Simulation summary

We ran LAK on r2SCAN geometries on a hydroxyl's H at interstitial H (charge -1; with two electrons trapped on metals) in a-InGaZnO4 (low density, 5.24 g/cc) (remark: such values missed their lab check, which had only other elements; a learned potential made the glass; some sites may ionize in a larger cell; some sites aren't minima in HSE06; most sites include a lasting rearrangement of the glass; most sites are probably less stable than at charge +1) and found that its size of the quadrupole coupling C_Q of ²H (mean over the 7 sites where its O is bonded to 1 In and 1 Zn) is 0.290 MHz and its size of the quadrupole coupling C_Q of ²H (mean over the 4 sites where its O is bonded to 1 In and 2 Zn) is 0.275 MHz.